First-principles data

LDA predicts that KAlSeS (space group C2) (remark: doubtful: it includes the strain energy of another functional's geometry) has a ΔH_mix relative to KAlS2 (C2/c) and KAlSe2 (C2/c) of 4.528 meV per atom.